First-principles data

crystal & symmetry & system & functional & remark & result \\
\hline
W(CH$_{3}$)$_{5}$F + HF → W(CH$_{3}$)$_{4}$F$_{2}$ + CH$_{4}$ protolysis transition state in the gas phase & - & on the singlet potential energy surface & ωB97X-D3(BJ) & - & forming H–C bond length 1.44 angstrom; Mayer bond order (MBO) of the H–C bond being formed 0.34 \\
amorphous mixed oxide of indium, gallium and zinc in the atomic proportions 1:1:4 & - & O atom (bonded to 2 Ga and 1 Zn; 2.76 Å from the defect) at interstitial H (charge +1; as a hydroxyl; nearest metals Zn at 2.4 Å, Zn at 2.4 Å, Zn at 2.5 Å, Zn at 2.7 Å and In at 2.7 Å) & LAK on r²SCAN geometries & such values missed their lab check; a learned potential made the glass & ¹⁷O quadrupolar coupling constant C_Q 4.17 MHz \\
monoclinic ZrO2 & P21/c & Al on Zr's site next to Al on Zr's site, charge -2, atom: Al with 5 O at 1.85 to 2.00 Å, part of the defect & DFT-r2SCAN & - & ground-state Bader charge of Al 2.51 e \\
α-wolfram & - & nickel–vacancy pair moving on the tungsten sublattice, path: the lowest for long-range travel & DFT-PBEsol & this method missed its lab check & minimum eigenvalue of ΔP$_{ij}$ = P$_{ij}$(saddle) − ⟨P$_{ij}$(ground state)⟩, averaged over orientations, P being the elastic dipole tensor (positive for expansion) -4.6 eV; ΔP$_{2}$ (ΔP$_{1}$ ≤ ΔP$_{2}$ ≤ ΔP$_{3}$), principal values of the saddle-point elastic dipole minus the orientation-averaged ground-state dipole, positive = expansive 2.2 eV; maximum eigenvalue of the elastic dipole difference P$_{saddle}$ − ⟨P$_{gs}$⟩, with ⟨ ⟩ the average over orientations (positive = expansive) 2.4 eV \\
monoclinic HfO2 & P21/c & S on O's site next to a vacancy of O, charge +1, spin 1/2, on the O site with 3 Hf at a mean 2.08 Å and the O site with 3 Hf at a mean 2.08 Å, about C1 symmetry, nucleus: Hf with 7 O at 2.04 to 2.24 Å, 3.47 Å from the atom with the most spin & DFT-HSE06 & hardly checked against measurements for such a metal; the orbital term is left out, and may be large; the isotropic part lacks core polarization & ¹⁷⁷Hf Fermi contact hyperfine interaction 12.8 MHz; axial part (A∥ − A$_{iso}$)/2 of the ¹⁷⁷Hf hyperfine tensor 0.45 MHz \\
tantalum heminitride (Ta$_{2}$N) & P-31m, no. 162 & Ar bound to the N vacancy, energetically most favorable N site & RPBE on rescaled r²SCAN geometries & not checked against measurements; the lowest interstitial has a host atom off its site, which may take a high barrier to reach; in the undisturbed crystal it would dissolve less, bind to vacancies more strongly and perhaps move faster & common logarithm of the vacancy content per matrix atom that puts half of the Ar in Ar–vacancy complexes at 100 °C -16.2; common logarithm of the vacancy content per matrix atom that puts half of the Ar in Ar–vacancy complexes at 400 °C -9.3; common logarithm of the vacancy content per matrix atom that puts half of the Ar in Ar–vacancy complexes at 800 °C -6.1 \\
β-trisilicon tetranitride & - & potassium incorporated on the silicon sublattice, defect charge -3, off-center K resembling an interstitial next to a vacancy, scattering by free carriers excluded, 1e20 defects per cm³ & r²SCAN + T-matrix and Boltzmann transport & this method missed its lab check on dopants that give free carriers; the defect's scattering is probably a little low; this method makes the pure crystal's conductivity far too high; rough, as a distortion around the defect is nearly unstable & lattice thermal conductivity perpendicular to the c axis at room temperature 63.5 W/(m K); lattice thermal conductivity along the c axis at room temperature 105 W/(m K) \\
crystalline Si$_{3}$Ge (P-4m2) with 3.8×10²⁰ cm⁻³ of Tl impurities at 1.04% Si-site occupancy & - & ordered alloy, neutral dopants (periodic supercell), site neighbored by 2 Si and 2 Ge, pristine r2SCAN lattice, site symmetry mm2, spin-orbit coupling excluded & DFT-r2SCAN & the same calculation in HSE06 missed its lab check; another form is close in energy, and other methods may prefer it & computed host band gap change from the same number of free holes alone (jellium countercharge, no dopant atoms) 0.008 eV; m*$_{h}$,opt of the undoped host at matched carrier density with jellium compensation 0.324 mₑ; unscreened ħω_p (undoped host, same hole concentration in jellium) 1.27 eV \\